Simulation summary

- the aqueous cleavage of the Si-Ge bond of SiH(GeH3)2-GeH3 (a cluster model of SiGe) by HF2⁻ with NH4⁺, 3 further explicit waters, etchant at 1 mol/L, its parts already together, associative path: LC-ωPBE-D3(BJ)/SMD//B3LYP-D4 (remark: this method missed its lab check) Gibbs free energy of the reactant complex relative to the separated reactants at 25 °C 21.7 kJ/mol, Gibbs free energy of the first transition state (Si-F bond formation and 2 H transfers) relative to the separated reactants at 25 °C 79.7 kJ/mol, G_rel of the 1st intermediate (adduct, T = 25 °C, referenced to separated reactants) 74.9 kJ/mol, ΔG(IM2) relative to isolated reactants (bond cleaved, new group on central atom, T = 25 °C) 117.3 kJ/mol, ΔG‡ for H transfer via TS3 measured from the separated reactants at 25 °C 110.9 kJ/mol, Gibbs free energy of the product complex relative to the separated reactants at 25 °C -24.5 kJ/mol
- 4-atom Mg cluster on bare Ta-terminated θ-TaN(0001), lowest heaped or upright form: PBEsol (remark: the heaped form may be barely stable, or a saddle) shortest Mg-Mg internuclear distance in the cluster 3.00 angstrom, shortest distance to a surface Ta atom 2.89 angstrom, net Bader charge of the cluster 2.44 e, Σm_Hirshfeld over the cluster atoms (spin only) 0.5 Bohr magnetons, binding energy of the cluster to the surface, relative to the free cluster in the same frozen geometry (positive if bound) 6.12 eV
- amorphous InGaZnO4 with 6.9 OH per nm², band of the Si-O stretch of O bonded to Ga and Si (mixed with the scissor of SiH2 bonded to two O; one mode per cell) at the reacting site after the step O-SiH3* + H2O → O-SiH2(OH)* + H2 (earlier: SiH3(NiPr2) binds at O-H and loses NiPr2 as HNiPr2), 1.2 nm² cell: r2SCAN+rVV10 (remark: not checked against measurements; one small patch, and a learned potential made the glass; the product may have lower forms) infrared intensity per cell for polarization perpendicular to the surface 1.0 km/mol
- interstitial H in the subsurface of Si-terminated ZrSi₂(021), axes c < a < b, 1.6 H atoms/nm², most stable site 2.58 to 5.16 Å deep: BEEF-vdW on rescaled rev-vdW-DF2 geometries (remark: the same calculation in rev-vdW-DF2 missed its lab check on pure metals) incorporation energy of H with μ_H = ½ E(H₂) (gas-phase molecule, negative if exothermic) 0.83 eV, energy relative to adsorbed H 1.23 eV
- α-cristobalite SiO2(101) with 4.9 single silanols per nm², gain peak (mostly the C-H stretch of CH bonded to two C and Hf; the lower in wavenumber of 2 such) in the infrared difference spectrum (after less before, reacting groups only, field normal to the surface, 20 cm-1 line width) of the step O-H* + HfCp2Cl2 → O-Hf(C5H5)2Cl* + HCl, 1.6 nm² cell: r2SCAN+rVV10 (remark: not checked against measurements; the product may have lower forms) IR intensity gain per cell, expressed as a single line of equal peak height 4.7 km/mol
- clean Ti(0001), ordered monolayer of the amine C10H6F17N (R-NH2 → RNH2*, R = 1H,1H,2H,2H-perfluorodecyl), 3.37 molecules per nm², 1 per cell: optB88-vdW on rev-vdW-DF2 geometries (remark: this kind of calculation missed its lab check; r2SCAN+rVV10's magnetism here may be an artefact; such changes were mostly too negative; noisy by about 0.05 eV; without spin, though the layer may be magnetic) work function shift relative to the uncoated surface -1.25 eV
- Mo(CH2CHCH2)Cp(CO)2 adsorbed on Mo(321) precovered with 1.8 (Cp) per nm², 1.67 nm² cell: RPBE//rev-vdW-DF2 (remark: the same calculation in rev-vdW-DF2 missed its lab check on clean surfaces; an adsorbate's ring lies on the surface, and has nearly left its metal; it may split as it lands) surface binding energy of the adsorbate, Eb (negative if bound) -1.18 eV
- abstraction reaction Ta(CH₃)₃Cl₂ + F → Ta(CH₂)(CH₃)₂Cl₂ + HF in the gas phase: collision theory for hard spheres 5 Å across (remark: not checked against measurements; no saddle was found, and the real rate may be far lower; the pair may be trapped as a complex) log10 rate constant (upper bound, cm3 molecule-1 s-1, 100 °C, high-P limit) -9.3, log10 rate constant (upper bound, cm3 molecule-1 s-1, 200 °C, high-P limit) -9.2, log10 rate constant (upper bound, cm3 molecule-1 s-1, 300 °C, high-P limit) -9.2, log10 rate constant (upper bound, cm3 molecule-1 s-1, 400 °C, high-P limit) -9.2
- wurtzite AlN in P6₃mc, No. 186, Zr_Al–V_N, charge -1, spin 1/2, about Cs symmetry, nucleus: N with 4 Al at 1.85 to 1.94 Å, 3.71 Å from the atom with the most spin, mean of 2 alike: PBEsol on HSE06 geometries a_iso(¹⁴N) 2.20 MHz, dipolar hyperfine coupling T of ¹⁴N (A∥ = A_iso + 2T) 0.54 MHz, CQ(¹⁴N) -0.12 MHz, spin-up minus spin-down electron count in the atom's Voronoi cell 0.009 electrons
- Ru substituting for Al at the Σ7 (321)[-111] symmetric tilt grain boundary in CsCl-type NiAl, 1.09 solute atoms per nm²: r2SCAN + Landauer transport (remark: this method missed its lab check on pure metals' clean boundaries; may not be converged) added area-specific resistance vs. the undoped boundary 0.18 fΩ m², specific resistance 0.919 fΩ m², mean electron reflectivity 49.0 %, conductance per area from the Landauer formula 0.5327 ×10¹⁵ S/m²
- MoF₅* dissociation to MoF₄* + F* on the (110) face of Si-terminated Mo₃Si carrying 5.9 CH₃ per nm², 1.35 nm² cell: optB88-vdW//rev-vdW-DF2 (remark: the same calculation in rev-vdW-DF2 missed its lab check on clean surfaces' barriers; the layer rearranges into a higher form than its reference, and a lower one may exist; the surface itself rearranges; further bonds break past the saddle) forward barrier Ea,fwd, referenced to the adsorbed reactant 0.35 eV
- gaseous Ti(vinyl)(OMe)3, name: trimethoxo(vinyl)titanium: binary-encounter-Bethe (BEB) theory on G0W0 levels//ωB97X-D3(BJ) (remark: not checked against measurements) total electron-impact ionization cross section Q_ion(70 eV) 24.0 Å², total electron-impact ionization cross section Q_ion(100 eV) 23.7 Å², total electron-impact ionization cross section Q_ion(200 eV) 19.3 Å², total electron-impact ionization cross section Q_ion(500 eV) 11.6 Å², total electron-impact ionization cross section Q_ion(1000 eV) 7.08 Å²
- sapphire (Al₂O₃), Ca_Al–Ge_Al, charge -1, spin 1/2, about C3 symmetry, nucleus: O with 3 Al at 1.82 to 1.94 Å and 1 Ge at 2.05 Å, 2.05 Å from the atom with the most spin, mean of 3 alike: r2SCAN on HSE06 geometries (remark: this charge is never the stable one; in a test radical the isotropic part was over 25% off the all-electron value) isotropic hyperfine parameter a for ¹⁷O -134 MHz, ¹⁷O anisotropic hfi parameter (A∥ − a)/2 -19.0 MHz
- Ge4Se3S in P-1, Br on Se's site, an ordered alloy, on the 2i site with 3 Ge neighbours at a mean 2.56 Å, with the pure elements as reservoirs: HSE06 (remark: not checked against measurements) ΔHf (EF = E_VBM + Eg/2) 0.34 eV, equilibrium charge state for a mid-gap Fermi level 1 e, formation energy in the +1 charge state with the Fermi level at the valence band maximum -0.39 eV, formation energy in the -1 charge state with the Fermi level at the valence band maximum 2.39 eV
- InMe3 adsorbed on hydroxylated tetragonal SrTiO3(001), SrO-ended, with 3.3 OH that bridge two Sr and 3.3 lattice OH per nm², coverage 0.83 per nm², intact: ωB97M-V//r2SCAN+rVV10 (remark: not checked against measurements; the real surface's reconstruction is left out; the surface is metastable, as it has a lower form; a bond of the surface opens) adsorption energy, negative when adsorption is favourable -1.72 eV
- MgZnO₂, Pmc2₁ phase, with 12.5% of Mg replaced by Ge (2.6 × 10^21 cm^-3), ordered alloy, periodic array of neutral dopants, at the undoped r2SCAN lattice, no spin-orbit coupling: TASK on r2SCAN geometries (remark: not checked against measurements; the host is distorted throughout the cell; one dopant per cell can't show mixed charge states) number of itinerant carriers in the host bands per dopant 0.00
- amorphous indium gallium zinc oxide with an atomic ratio of In:Ga:Zn = 4:1:1, In atom (neighbours O at 2.12, 2.13, 2.14, 2.14 and 2.15 Å; H at 2.07 Å; nearest metal Zn at 2.92 Å; 2.07 Å from the defect) at an O vacancy holding one H (charge 0; as H on metal; the missing O was bonded to 3 In; nearest metals Ga at 2.0 Å, In at 2.3 Å, In at 2.3 Å, In at 2.6 Å and In at 3.7 Å): HSE06 on r2SCAN geometries (remark: not checked against measurements; a learned potential made the glass; the structure isn't a minimum in HSE06; it may ionize in a larger cell; this method's Ga and In couplings were 30 to 70% too small in two measured radicals; the isotropic part lacks core polarization; this form is never the stable one in HSE06) Fermi contact term for ¹¹⁵In 135 MHz, ¹¹⁵In hyperfine interaction along the principal axis of weakest coupling 120 MHz, ¹¹⁵In hyperfine interaction along the principal axis of second-strongest coupling 122 MHz, largest-magnitude principal value of the ¹¹⁵In hyperfine tensor 165 MHz
- elementary step O₃* ⟶ O₂* + O* on a Ru(101̄5) surface precovered with 2,4-dimethylpentadienyl (C7H11) at 1.2 nm⁻², 1.69 nm² cell, dmpd: 2,4-dimethylpentadienyl: harmonic transition-state theory on RPBE//rev-vdW-DF2 (remark: no saddle was found on the path) log10 of the reactive sticking coefficient at 300 °C, neglecting site blocking by the layer 0.0
- amorphous In-Ga-Zn oxide (In:Ga:Zn = 1:3:6), Ga atom (bonded to 4 O; 3.58 Å from the defect) at an O vacancy (charge +2; the missing O was bonded to 4 Zn; nearest metals Zn at 2.4 Å, Zn at 2.8 Å, Zn at 3.0 Å, Zn at 3.1 Å and Ga at 3.6 Å): HSE06 on r2SCAN geometries (remark: such values missed their lab check; a learned potential made the glass; includes a lasting rearrangement of the glass) C_Q(⁷¹Ga) 18.4 MHz
- amorphous In2O3, O atom (bonded to 4 In; 3.11 Å from the defect) at two interstitial H from a split H2 (charge 0; as one H on metal and a hydroxyl; the metals nearest to either H are In at 1.7 Å, In at 2.7 Å, In at 2.8 Å, In at 2.9 Å and In at 3.2 Å): LAK on r2SCAN geometries (remark: such values missed their lab check; a learned potential made the glass; includes a lasting rearrangement of the glass) ¹⁷O quadrupole coupling constant (C_Q) 2.55 MHz
- Ti₂N in P4₂/mnm, No. 136, Ir_Ti, rich limits set by the pure elements or spontaneous vacancies, ignoring other compounds: r2SCAN (remark: not checked against measurements) Ir impurity formation energy in the Ti-rich limit, referenced to bulk Ir 2.34 eV, Ir impurity formation energy in the N-rich limit, referenced to bulk Ir 0.14 eV
- single Al atom adsorbed on clean ZrN(100): r2SCAN+rVV10 (remark: the program warned about an electronic state) distance to the closest N atom at the energetically most favorable site 1.96 angstrom, perpendicular height over the clean surface's highest atom, in the most favorable site 1.81 angstrom, Bader charge at the lowest-energy site 0.03 e, unsigned Hirshfeld spin moment of the adatom in its ground-state adsorption site 0.00 Bohr magnetons
- Al₃Ru₂ in I4/mmm, No. 139, V_Ru–Br complex, Br next to 4 Ru and 5 Al, one Al atom moved from its own site to a site of Ru: r2SCAN QTAIM atomic charge q(Br) -0.58 e, V_Bader(Br) 16.6 Å3
- amorphous indium gallium zinc oxide with an atomic ratio of In:Ga:Zn = 2:1:3, O atom (bonded to 1 In and 3 Zn; to 2 In and 2 Zn without the defect; 2.49 Å from the defect) at interstitial H (charge -1; as H on metal; nearest metals Zn at 1.7 Å, In at 1.8 Å, Zn at 2.7 Å, Zn at 2.8 Å and Zn at 3.0 Å): HSE06 on r2SCAN geometries (remark: such values missed their lab check; a learned potential made the glass; usually not the lowest form at this charge; includes a lasting rearrangement of the glass) ¹⁷O quadrupole coupling constant (C_Q) -1.97 MHz